| compound | symmetry | case | method | remark | result |
|---|---|---|---|---|---|
| the gas-phase dissociative electron attachment e⁻ + MoOBr3 → MoBr3 + O⁻ | - | - | r²SCAN-D4//ωB97X-D3(BJ) | not checked against measurements | thermodynamic threshold (T = 0 K) 4.85 eV |
| gas-phase ligand exchange between Nb(N(CH3)2)5 and SiH4 yielding Nb(N(CH3)2)4(SiH3) and HN(CH3)2 | - | - | ωB97M-V//ωB97X-D3(BJ) | not checked against measurements | ΔHr(T = 298 K) 51.9 kJ mol⁻¹; reaction free energy ΔG at 100 °C and 1 bar 33.2 kJ mol⁻¹; reaction free energy ΔG at 200 °C and 1 bar 28.6 kJ mol⁻¹; reaction free energy ΔG at 300 °C and 1 bar 24.0 kJ mol⁻¹; reaction free energy ΔG at 400 °C and 1 bar 19.6 kJ mol⁻¹ |
| gas-phase reaction SnCl3(NHiPr) → SnCl3 + NHiPr | - | - | a collision-limit estimate on CCSD(T)//PBE0-D3(BJ) | not checked against measurements | log₁₀ of the upper-bound high-pressure-limit rate coefficient in s⁻¹ at 200 °C -11.7; log₁₀ of the upper-bound high-pressure-limit rate coefficient in s⁻¹ at 300 °C -6.1; log₁₀ of the upper-bound high-pressure-limit rate coefficient in s⁻¹ at 400 °C -2.2 |
| clean Cu(111) | - | reaction [C6H5S]* + Ru(tmm)(CO)3 → [C6H5S]Ru(tmm)(CO)2* + CO (Ru(tmm)(CO)3 = tricarbonyl(trimethylenemethane)ruthenium) at a full inhibitor layer of benzenethiol (bound by PhSH → C6H5S* + ½ H2; 5.4 per nm²), 1.48 nm² supercell, gas pressure 10 Pa | transition-state theory on rev-vdW-DF2//r²SCAN+rVV10 | not checked against measurements; from a constrained structure, not a true saddle; with estimated vibrations | log10(k/s⁻¹) from the adsorbed state at 250 °C -79.8 |
| zinc-blende SiGe | - | interstitial Fe atom, ordered alloy, lowest-energy configuration for each charge state | r2SCAN meta-GGA | not checked against measurements | V_rel (q = 0) 2.3 Å^3; biaxial strain coefficient of the formation energy, (001) plane, tensile strain positive, charge state q = 0 -15 meV/%; slope of defect formation energy vs. axial tensile strain, uniaxial stress in the [110] direction, q = 0 -7 meV/% |
| amorphous In-Ga-Zn oxide (In:Ga:Zn = 4:1:1) | - | O atom (bonded to 2 In and 1 Ga; to 2 In, 1 Ga and 1 Zn without the defect; 3.39 Å from the defect) at an O vacancy holding one H (charge +1; as H on metal; the missing O was bonded to 3 In and 1 Ga; nearest metals In at 2.2 Å, In at 2.3 Å, Zn at 2.8 Å, In at 2.8 Å and Ga at 3.3 Å) | HSE06 on r²SCAN geometries | such values missed their lab check; a learned potential made the glass | ¹⁷O quadrupolar coupling constant C_Q 4.36 MHz |
| Nb in place of Li at the 180° domain wall on (11-20) in R3c LiTaO3 | - | the Y wall, charge +4, defect at (0.25, 0.25, 0.25) of the non-polar parent's rhombohedral cell, one defect per 81 Å² of wall | HSE06 on r²SCAN+rVV10 geometries | not checked against measurements; the periodic cell distorts the wall's potential step; uncorrected for its images' field, which can attract the wall | binding energy between defect and domain wall, Eb > 0 for attraction 0.047 eV; energy difference between the two domains (absolute value) 0.000 eV |
| N diffusion along the (10-11)[1-210] symmetric tilt grain boundary in hcp Ru | - | - | GGA-PBEsol | the same calculation in r2SCAN missed its lab check | segregation energy referenced to the solute's lowest-energy site in bulk Ru (negative values favor segregation) -0.71 eV |
| InGaZnO4 | P2/m | Si on Ga's site next to interstitial O, Ga and Zn ordered in rows, charge +1, C1 but nearly Cs symmetry | HSE06 at r²SCAN's lattice | - | length of the defect's O-O bond 1.409 Å; interatomic distance d_Si–O from the defect Si, averaged over 4 adjacent O atoms 1.713 Å |
| gas-phase dissociative electron attachment e⁻ + Al(CH2tBu)Cl2 → Al(CH2tBu)Cl⁻ + Cl | - | - | r²SCAN-D4//ωB97X-D3(BJ) | not checked against measurements | thermodynamic threshold (T = 0 K) 3.62 eV |
| Si(001) 2x1 (rest of the surface covered with Cl) | - | reaction In(CH3)3(g) → In(CH3)2* + CH3* (dissociative adsorption) at the two atoms of one dimer (bare Si and bare Si), in-plane supercell area of 2.36 nm² | r²SCAN+rVV10 | - | zero-point correction to the reaction energy (from the separated reactants to the product) 0.11 eV |
| gas-phase reaction SnMe3(iPr-amd) → SnMe3 + iPr-amd | - | iPr-amd: N,N'-diisopropylacetamidinato | a collision-limit estimate on r²SCAN-D4//PBE0-D3(BJ) | not checked against measurements | log₁₀ of the upper-bound high-pressure-limit rate coefficient in s⁻¹ at 200 °C -10.1; log₁₀ of the upper-bound high-pressure-limit rate coefficient in s⁻¹ at 300 °C -4.7; log₁₀ of the upper-bound high-pressure-limit rate coefficient in s⁻¹ at 400 °C -1.0 |
| interstitial Ru in porous organosilicate glass (SiCOH) (methyl:Si ratio 2:3) | - | Fermi energy at midgap | PBEsol on r²SCAN geometries | not checked against measurements; the glass is a bond-switching model | lowest-energy charge state 0.00 e |
| bare TiN(100) | - | reaction [C6H13S]* + MoCl5 → Cl* + [C6H13S]MoCl4 at a full inhibitor layer of hexanethiol (bound by HexSH → C6H13S* + ½ H2; 5.6 per nm²), less one molecule per cell,, 1.78 nm² cell, gas at 10 Pa | transition-state theory on rev-vdW-DF2//r²SCAN+rVV10 | not checked against measurements; from a constrained structure, not a true saddle; the adsorbed precursor is ionized, so this holds only at about one per cell; the products lie above the transition state; with estimated vibrations | log10 of the net rate per site in s⁻¹ at 250 °C, ignoring competing reactions -2.7; log10 of the net rate per site in s⁻¹ at 400 °C, ignoring competing reactions -2.5; log10 of the net rate per site in s⁻¹ at 550 °C, ignoring competing reactions -2.3 |
| the gas-phase dissociation GaMe3 → GaMe2 + CH3 | - | - | CCSD(T)//ωB97X-D3(BJ) | not checked against measurements | bond cleavage energy at 0 K 3.27 eV |
| the gas-phase reaction Ba(acac)2 → Ba(acac) + acac | - | acac: acetylacetonato | a collision-limit estimate on ωB97M-V//PBE0-D3(BJ) | not checked against measurements | log₁₀ of the upper-bound high-pressure-limit rate coefficient in s⁻¹ at 200 °C -33.1; log₁₀ of the upper-bound high-pressure-limit rate coefficient in s⁻¹ at 300 °C -23.8; log₁₀ of the upper-bound high-pressure-limit rate coefficient in s⁻¹ at 400 °C -17.2 |
| amorphous AlOF | - | reaction Al* + 3 F* + HI(g) → Al vacancy + AlF2I(g) + HF(g) at a top Al atom (originally bonded to 4 F and 2 O), in a rebuilt form of the surface, 1.39 nm² cell | ωB97M-V//r²SCAN+rVV10 | r2SCAN+rVV10 missed its lab check on which materials etch; one site of one small amorphous model | ΔE_rxn per atom removed (overall reaction) 5.72 eV |
| adsorbed cyclic CH2CH2CH2CH2CH2 on the CoSi(100) surface exposing both Co and Si | - | - | r²SCAN+rVV10//rev-vdW-DF2 | the same calculation in rev-vdW-DF2 missed its lab check; the slab's lower magnetic state isn't used | ΔE_ads (negative for stable adsorption) -0.71 eV; formation energy relative to CH4(g) and H2(g) 3.22 eV |
| clean Mo(110) | - | surface Mo atom (bonded to 10 Mo, and to 2 C of the adsorbate; level with the adsorbate-free surface's top heavy atom; one of 2 alike) beside reacted C2H4 (split into C2H2 (on Mo) and 2 × H (on Mo)), coverage = 0.89/nm2 | r²SCAN on r²SCAN+rVV10 geometries | other products may be lower | Bader charge on Mo in the ground state 0.33 e; Mo Bader charge (core-hole state, incl. hole charge) -0.13 e |
| 1T-HfS2 | P-3m1 | interstitial B | r²SCAN+rVV10 with HSE06 band edges | a lower state may be missing | lowest charge state that is stable 0.00 e |
| gas-phase silyl group transfer between CoCl2 and SiH4 producing Co(SiH3)Cl and HCl | - | - | transition-state theory with Eckart tunneling on PBE0-D3(BJ)//ωB97X-D3(BJ) | not checked against measurements | log10 k_HPL at 100 °C (k in cm³/molecule/s) -27.0; log10 k_HPL at 200 °C (k in cm³/molecule/s) -23.5; log10 k_HPL at 300 °C (k in cm³/molecule/s) -21.3; log10 k_HPL at 400 °C (k in cm³/molecule/s) -19.7 |
| S on Ge's site in free-standing monolayer GeS (puckered) | - | - | dielectric-dependent range-separated hybrid r²SCAN | the same atoms are lower as another defect; one charge is never the lowest in HSE06 (negative U); such values missed their lab check | acceptor ionization energy (0/−1) 2.24 eV; (0/−1) CTL below the CBM 1.22 eV; (0/-1) transition level referenced to vacuum -3.91 eV |
| tetragonal Hf0.5Zr0.5O2:Si (P42/nmc, Si at 6.25% of cations) | - | +2% biaxial strain relative to the polar phase's (001) plane, lowest-energy orientation for this phase, one Hf15Zr15Si2O64 SQS cell | r2SCAN meta-GGA | not checked against measurements; the tetragonal cell is distorted, and is tetragonal only on average | calculated bandgap energy (counting any defect levels) 4.54 eV |
| the gas-phase reaction [Ag(iPr-fmd)]2 → 2 Ag(iPr-fmd) | - | iPr-fmd: N,N'-diisopropylformamidinato | ωB97M-V//PBE0-D3(BJ) | not checked against measurements | reaction enthalpy for dissociation at 298 K 337.1 kJ mol⁻¹; Gibbs free energy change of the reaction at 298 K and 1 bar 270 kJ mol⁻¹; Gibbs free energy change of the reaction at 500 K and 1 bar 224 kJ mol⁻¹; Gibbs free energy change of the reaction at 700 K and 1 bar 179 kJ mol⁻¹ |
| gas-phase reaction BFCl2 → BFCl + Cl | - | - | PBE0-D3(BJ) | - | d_reactant(B-Cl), leaving ligand 1.739 Å; total Wiberg-Mayer bond order to the leaving ligand 1.21; compliance-based force constant of the bond that breaks 370 N/m; Bader fragment charge of the leaving ligand before dissociation -0.70 e; unrelaxed electronic dissociation energy 506 kJ mol⁻¹ |
| Zr(NMe2)4 adsorbed on bare bixbyite Y2O3(111) | - | coverage 0.52 per nm², intact | HSE06-D3//r²SCAN+rVV10 | not checked against measurements | binding energy to the surface (negative if bound) -3.62 eV |
| cubic NiAl | Pm-3m, no. 221 | Ag diffusing by the vacancy mechanism, Ni-substitutional, in a pair with V_Ni, rich limits at Δμi = 0 or zero vacancy formation energy, whichever is reached first, without other compounds | PBEsol on r²SCAN geometries | the same calculation in r2SCAN missed its lab check; an upper bound; diffusion in real samples may be far faster | activation energy for diffusion including vacancy formation in the nickel-rich limit 3.68 eV; activation energy for diffusion including vacancy formation in the aluminum-rich limit 2.57 eV |
| the gas-phase reaction SiI3N(C(CH3)(NCH3))(CH3) → SiI2N(C(CH3)(NCH3))(CH3) + I | - | - | CCSD(T)//PBE0-D3(BJ) | - | ΔHr(T = 298 K) 274.9 kJ mol⁻¹ |
| gaseous InH(OMe) | - | name: hydrido(methoxo)indium | ωB97M-V without VV10//ωB97X-D3(BJ) | - | μ 1.77 D |
| B4 Zn0.67Mg0.33O with 2.08% Se occupancy of the anion site | - | stress-free, Zn32Mg16O47Se SQS supercell, one configuration | GGA-PBEsol | not checked against measurements | √(C33^D/ρ) 6.60 km/s |
| gas-phase dissociative ionization e⁻ + BCl2(NMe2) → BCl(NMe2) + Cl⁺ + 2 e⁻ | - | - | r²SCAN-D4//ωB97X-D3(BJ) | not checked against measurements | thermodynamic threshold (T = 0 K) 18.02 eV |
| interstitial O near the interface of amorphous Al2O3 on amorphous InGaZnO4 | - | 0.5 Å into the amorphous InGaZnO4 from interface 1, bonded to 1 O at charge +2, bonded to 2 Ga + 1 Zn at charge -2 | r2SCAN meta-GGA | one site in one model; shallow levels aren't counted; includes a wider rearrangement of the stack; the defect moves or rebonds away from this site | lowest-formation-energy charge state with the Fermi level at the valence band edge of amorphous InGaZnO4 2 e; stable charge state with the Fermi level at the conduction band minimum of a-InGaZnO4 -2 e |